Simulation summary

* NaGdSSe (space group R3m), +3% biaxial strain in the (0001) plane, other dimensions held: DFT (PBEsol) average distance from each atom to its closest neighbor 2.880 Å, shortest center-to-vertex distance in the Na coordination polyhedron 3.035 Å, largest Na–ligand distance in the first coordination shell 3.050 Å